We ran r2SCAN on HSE06 geometries on Ag on Zn's site in wurtzite ZnO (space group P63mc) (charge 0, spin 1/2, about C3v symmetry, nucleus: Zn with 4 O at 1.95 to 1.98 Å, 3.23 Å from the atom with the most spin, mean of 3 alike) (remark: the isotropic part lacks core polarization) and found that its isotropic part of the zinc-67 hyperfine coupling is -4.31 MHz and its axial component (A∥ − A_iso)/2 of the ⁶⁷Zn hyperfine tensor is 0.99 MHz.